Formula, Symmetry, System, Theory, Remark, Result
gaseous TeH(NHtBu)⁺, -, "doublet, cation of: (tert-butylamido)hydridotellurium", ωB97X-D3(BJ), the ion is at best metastable, central atom–ligand distance d(Te–H) 1.657 angstrom; tellurium–nitrogen distance 1.938 angstrom; θ_H-Te-N 92 deg
4H-SiC, P6₃mc, "vanadium at the silicon position next to fluorine at the carbon position, 4H polytype, charge +2, spin 1, on the hexagonal site of C and the quasi-cubic site of Si, about C1 symmetry, nucleus: Si with 4 C at 1.87 to 1.90 Å, 3.14 Å from the atom with the most spin, mean of 2 alike", DD-PBE0 on HSE06 geometries, -, N↑ − N↓ in the atom's Voronoi cell 0.011 electrons
Si₃H₈* → SiH₃SiHSiH₃* + H* on Cl-precovered Ni/Si-terminated NiSi(111) (6.9 Cl/nm²), -, lateral cell area: 1.16 nm², optB88-vdW//rev-vdW-DF2, "the same calculation in rev-vdW-DF2 missed its lab check on clean surfaces' barriers; the layer rearranges into a higher form than its reference, and a lower one may exist; no saddle was found on the path", proposed-path peak energy vs. separately adsorbed products 0.97 eV
"Ca-site co-substituted CaTiO₃ perovskite (1 La + 1 Li, 8-f.u. cell)", -, "unstressed, most stable arrangement identified, Pm space group", LDA, not checked against measurements, calculated band gap 2.52 eV
"amorphous mixed oxide of indium, gallium and zinc in the atomic proportions 10:1:1", -, "In atom (bonded to 6 O; 3.50 Å from the defect) at an O vacancy (charge 0; the missing O was bonded to 2 Ga and 1 Zn; nearest metals Ga at 1.5 Å, Ga at 1.7 Å, Zn at 2.1 Å, Ga at 3.2 Å and In at 3.5 Å)", HSE06 on r2SCAN geometries, "such values missed their lab check, which had only other elements; a learned potential made the glass; it may ionize in a larger cell", ¹¹⁵In nuclear quadrupole coupling constant (C_Q) -243 MHz
"antipolar Pbca phase of Hf₀.₅Zr₀.₅O₂ with Al and Ta substituted on 6.25% and 6.25% of the cation sites, respectively", -, "in-plane lattice fixed to the polar phase's (001) plane at +2% biaxial strain, most stable orientation of this phase, one Hf₁₄Zr₁₄Al₂Ta₂O₆₄ special quasirandom structure", r2SCAN+rVV10, not checked against measurements, energy difference with respect to the film in the monoclinic phase 78.2 meV per formula unit
Cu, Fm-3m, "adsorbed atomic B on the (111) surface, unreconstructed vicinal (557) surface, close-packed A-type steps (square microfacet), terrace width 12.4 Å, one B per 7.6 Å of step edge, adsorbed mid-terrace and bonded to 4 terrace Cu", GGA-PBEsol, not checked against measurements, E − E(most stable terrace site) 0.00 eV
Mo, Im-3m, "cleavage through a sheet of Ti on Mo sites in the (100) plane, 2.52 Ti per nm² or 1 per 4 primitive cells of the plane, neutral cell, cut between atomic planes 1.58 Å apart, with Ti on the relaxed surface after cleaving", r²SCAN, r2SCAN probably overstates the clean faces' magnetism, net Bader charge of titanium 0.95 e; nearest Ti–Mo separation 2.647 angstrom; Ti height above the topmost host atom 0.13 angstrom
"hydroxylated α-Al2O3(0001), with 15.3 bridging OH per nm²", -, "reaction O-H* + TaF5 → O-TaF4* + HF (first ligand exchange), 1.37 nm² cell", HSE06-D3(BJ)//r2SCAN+rVV10, -, "calculated E_gap (thin slab, incl. surface states, before reaction) 5.65 eV; top of the slab's occupied states referenced to vacuum before the step -6.33 eV; slab ε_LUMO referenced to the vacuum level (before reaction) -0.68 eV; calculated E_gap (thin slab, incl. surface states, TS) 5.77 eV; calculated post-reaction bandgap of the thin slab with surface states included and any volatile product desorbed 6.23 eV; energy of the slab's highest occupied state with respect to vacuum after reaction and desorption of any gaseous byproduct -7.68 eV"
short-circuited TaC(111)/wz-Ga₀.₆₇Sc₀.₃₃N(0001)/TaC(111) heterostructure with each electrode terminated by its C plane, -, "monodomain ordered-alloy ferroelectric (zigzag minority-cation chains) 8 cation layers thick, B1 TaC constrained to its in-plane lattice, abrupt interfaces", r2SCAN+rVV10, not checked against measurements, mid-film out-of-plane polarization as a fraction of the bulk value 101 %
a single Ni adatom on monolayer WS2 under 1.5% of biaxial tension, -, -, r2SCAN+rVV10, -, "distance to the closest S atom at the energetically most favorable site 2.11 angstrom; adsorption height at the most stable site, measured from the clean surface's topmost atom 0.94 angstrom; net atomic charge from Bader analysis at the most stable site 0.38 e; magnitude of the adatom's Hirshfeld magnetic moment (spin only) at the lowest-energy site 0.00 μ_B"
3C-SiC (F-43m) with S on 3.12% of the C sites (1.5×10²¹ cm⁻³), -, "periodic array of neutral dopants, at the undoped r2SCAN lattice, no spin-orbit coupling", TASK on r2SCAN geometries, not checked against measurements, E_F − E_C (undoped host with the same number of electrons in jellium) 1.041 eV
acid hydrolysis of the Si–N bond in the silicon nitride cluster model Si(NH₂)₂(OH)-NHSiH₃ by H₃O⁺ in aqueous solution, -, "4 additional H2O treated explicitly, etchant at 1 mol dm⁻³, associative route as a second alternative to the lowest found", r2SCAN-D4/SMD//B3LYP-D4, this method missed its lab check; ωB97M-V's Si-N barriers are far below those from measured etch rates, Gibbs free energy of activation ΔG‡ at 25 °C for the greatest climb from the reactants or any previously reached minimum 56.8 kJ mol⁻¹
reaction Ru(hfac)2(CO)2* → Ru(CF3C(O)CC(CF3)O)(hfac)(CO)2* + H* on Ru(0001) precovered with 13.2 Al per nm², -, "1.59 nm² cell, hfac: hexafluoroacetylacetonate", harmonic transition-state theory on optB88-vdW//rev-vdW-DF2, "the same calculation in rev-vdW-DF2 missed its lab check on clean surfaces' barriers; the barrier may be too high, as the path starts above the reactants' lowest state; the surface itself rearranges; the layer rearranges into a higher form than its reference, and a lower one may exist; the search may have missed a lower arrangement of the layer; may be too fast, as any rise to the separated fragments isn't counted", log10 of the reaction probability per gas-surface collision at 300 °C 0.0
adsorbate-free Ni(111) surface, -, "ordered monolayer of the thiol C11H24OS (R-SH → RS* + ½ H2, R = 11-hydroxyundecyl)", r2SCAN+rVV10 on rev-vdW-DF2 geometries, this kind of calculation missed its lab check, SAM packing density with the lowest energy per adsorbate (3.85 vs 4.81 vs 5.5) 3.85 molecules/nm²
monoclinic Ga₂O₃, -, "missing gallium atom next to fluorine at the oxygen position, Ga site with 4 O neighbours at a mean 1.84 Å and O site with 3 Ga neighbours at a mean 1.91 Å, magnetic moment 1 μ_B at q = -1 and 0 μ_B at q = -2, metastable configuration at q = -1", HISS, such values missed their lab check, "E_em^vert (e⁻ capture, initial q = -1) 1.69 eV; vertical excitation energy from the defect level to the CBM, initial charge state -2 4.65 eV"
Co(CO)2 adsorbed on Al/Co-terminated CoAl(110) precovered with 6.6 CO per nm², -, 0.91 nm² cell, RPBE//rev-vdW-DF2, "the same calculation in rev-vdW-DF2 missed its lab check on clean surfaces; the program warned about an electronic state; the layer rearranges into a higher form than its reference, and a lower one may exist; a ligand is bound by another atom than usual", adsorption energy relative to that on the clean surface (positive = destabilized) 1.47 eV
"Si-Cl bond breaking on halogen-etched silicon with H2O as the attacking species (Si(SiH₃)₃-Cl cluster, aq.)", -, "associative route in pure H₂O, 2 explicit waters in addition to the reactants", ωB97M-V/SMD//B3LYP-D4, this method missed its lab check, ΔG‡ component at 25 °C from the electronic energy in vacuum 35.1 kJ mol⁻¹; implicit solvation term in ΔG‡ (25 °C) -58.3 kJ mol⁻¹; zero-point energy contribution to the Gibbs free energy of activation at 25 °C 4.5 kJ mol⁻¹; thermal enthalpy part of the Gibbs energy barrier at 25 °C -5.1 kJ mol⁻¹; -TΔS term in the Gibbs free energy barrier at 25 °C 54.6 kJ mol⁻¹
O vacancy with added H near the interface of SiO₂ on the polar faces of GaN, -, "GaN(0001)/a-SiO₂, Ga face, interface 1, distance 5.8 Å into a-SiO₂", HSE06, one site in one model, "total spin magnetization in charge state +1 0.00 μ_B; shortest bond distance from the H atom, to a neighbouring Si, charge state +1 1.463 angstrom; atomic charge of H in the intrinsic atomic orbital basis, charge state +1 -0.18 e"
transition state for diffusion of C into the Si-terminated MnP-type RhSi(011) surface, -, "b<a<c, 1.3 C/nm², connecting the ground-state surface site and the ground-state site at depth ≤ 2.15 Å", rev-vdW-DF2, -, max. host atom displacement 0.90 angstrom; elastic energy of the host crystal 2.21 eV
TiB₂, P6/mmm, "Nᵢ diffusion, slowest axis, ∥ (001) plane", r2SCAN+rVV10 + harmonic transition-state theory on rescaled r2SCAN geometries and vibrations, "not checked against measurements; one hop wasn't confirmed by a DFT saddle, so a barrier may be higher; most of the impurity would be trapped at vacancies, so a measured diffusivity would be lower; reaching this path from the most stable site may cost more", "log10 diffusivity (m²/s, T = 100 °C) -12.2; log10 diffusivity (m²/s, T = 400 °C) -10.3; log10 diffusivity (m²/s, T = 800 °C) -9.4; effective activation energy of diffusivity, −k_B d(ln D)/d(1/T), at 400 °C 0.32 eV; log10 of the diffusion pre-exponential factor D_0 (m²/s) at 400 °C -7.9"
amorphous gallium-zinc oxide (1:1 Ga:Zn), -, "O atom (bonded to 1 Ga and 2 Zn; 3.27 Å from the defect) at interstitial H (charge -1; as a hydroxyl; nearest metals Ga at 2.4 Å, Zn at 2.5 Å, Zn at 2.5 Å, Ga at 2.8 Å and Ga at 3.0 Å)", r²SCAN, "such values missed their lab check; a learned potential made the glass; metals trap two of the electrons; the sign means little, as η is near 1", ¹⁷O quadrupole coupling constant (C_Q) -4.16 MHz; quadrupolar asymmetry parameter η_Q 0.92
beta-Si3N4, P63/m, "Mg on Si's site next to interstitial H, in its lowest form at each charge", r²SCAN, not checked against measurements, "defect relaxation volume in charge state -1 at E_F = E_VBM 10.9 Å3; relaxation volume for q = -1, E_F at the CBM 8.6 Å3; gradient of formation energy against tensile biaxial strain, (001) plane, charge -1, p-type limit (E_F at VBM) -230 meV/%; lowest slope of formation energy vs. tensile strain among defect orientations, uniaxial stress along [100], charge -1, Fermi level at the valence band maximum -99 meV/%; max. dE_f/dε over orientations (uniaxial stress ∥ [100], tensile ε > 0, q = -1, E_F = E_VBM) -19 meV/%"
Pt(111)-(2×2) with 0.25 ML of O in fcc sites, -, "C atom (in C5H5Ru; bonded to H, 2 C and Ru; one of 5 alike) of the adsorbed product of the step RuCp2 → Ru(C5H5)* + C5H5*, surface concentration Γ = 0.94 nm⁻²", PBEsol ΔSCF on r2SCAN+rVV10 geometries, "its lab check passed, but had no case like this; the program warned about the relaxation's electronic state; the product may have lower forms", "C 1s BE (vs. E_F, one-point calibration to experiment) 284.63 eV"
aqueous-phase reaction between CH₃C(O)OOH and Ge(GeH₃)(OGeH₃)₃ forming CH₃COOH and Ge(OGeH₃)₄, -, "1 mol dm⁻³ in pure water, undissociated forms, no explicit solvent", r2SCAN-D4/SMD//B3LYP-D4, checked against only a few measurements, ΔG of reaction (25 °C) -356.5 kJ mol⁻¹
single Ti adatom at a close-packed step on vicinal V(110), -, -, r2SCAN+rVV10, this method missed its lab check on metal adatoms, "adsorption energy at the step foot, relative to the free atom (negative = bound) -5.030 eV"
monoclinic ZrO₂, P2₁/c, "tantalum at the zirconium position next to nitrogen at the oxygen position, charge -1, spin 1/2, on the O site with 4 Zr at a mean 2.21 Å, about C1 symmetry, nucleus: Ta with 6 O at 2.06 to 2.26 Å and 1 N at 2.11 Å, part of the defect and with the most spin", DD-PBE0 on HSE06 geometries, "transition-metal guests' couplings missed their lab check; the orbital term is left out, and may be large; the isotropic part lacks core polarization", tantalum-181 axial hyperfine constant (A∥ − a)/2 67.2 MHz
monoclinic HfO2, P21/c, "Ba on Hf's site next to W on Hf's site, charge 0, atom: W with 7 O at 1.84 to 2.32 Å, part of the defect", r2SCAN ΔSCF, "such values missed their lab check, which had only other elements", ΔE_B(W 4f) relative to W_Hf (q = +2) -0.71 eV; initial-state contribution to the W 4f core-level shift relative to substitutional W on the Hf site in charge state +2 -0.78 eV; final-state component of the W 4f CLS (vs. W_Hf with q = +2) 0.07 eV
"amorphous mixed oxide of indium, gallium and zinc in the atomic proportions 1:1:4", -, "O atom (neighbours Zn at 1.97 Å (which has 4 O), Zn at 1.98 Å (5 O), In at 2.10 Å (6 O), In at 2.27 Å (5 O)), no defects, quench #6, broadening = 1 eV, energy calibrated to expt. ZnO peak", r2SCAN with a full core hole, such values missed their lab check; a learned potential made the glass, O K-edge absorption threshold (taken at a cross-section of 0.25 Mb) 531.50 eV; absorption-weighted mean photon energy ⟨E⟩ at the O K edge from 528 to 548 eV 538.57 eV; energy of the 1st of 2 peaks in the oxygen K-edge X-ray absorption spectrum 532.9 eV; O K-edge absorption peak energy (2nd of 2 peaks) 537.4 eV
amorphous SnO₂ network, -, "reaction Sn-O + H2O → Sn-OH + H-O of one molecule with one Sn-O bond, bond selected as typical, Sn–O distance 2.05 Å, first shell of 6 O for the attacked Sn and 3 Sn for the leaving O, Sn–O–Sn angles involving the bond 102°, 130°", PBE0-D3(BJ) on r2SCAN+rVV10 geometries, a learned potential made the glass, calculated HOMO–LUMO gap at Γ of the initial molecule-free cell 3.08 eV; calculated supercell band gap at Γ with the unreacted molecule nearby 2.89 eV
2H-AlN, -, "titanium at the aluminum position next to carbon at the nitrogen position, charge +1, spin 1/2, about C3v symmetry, nucleus: Al with 4 N at 1.89 to 1.90 Å, 4.32 Å from the atom with the most spin, mean of 6 alike", HSE06, the isotropic part lacks core polarization, ²⁷Al principal hyperfine constant A_ii (smallest in magnitude) -0.63 MHz; ²⁷Al principal hyperfine constant A_ii (middle in magnitude) 0.83 MHz; principal ²⁷Al hyperfine coupling of largest magnitude -0.88 MHz
Cl-covered α-cristobalite SiO₂(101) (4.9 Cl atoms/nm²), -, "recoil ejection of Si from the surface, kick along the outward normal to the Si atom, which has 4 Si-O bonds to the surface and lies 3.37 Å below the highest atom, 1.63 nm² cell at 0 K, one trajectory after a recoil of 28.59 eV, the departing fragment being the kicked atoms with any ligands that hung on them, less any that have broken away", r2SCAN molecular dynamics, -, maximum restoring force on the departing fragment 13.54 eV/Å; rise of the departing fragment at the greatest force 0.54 angstrom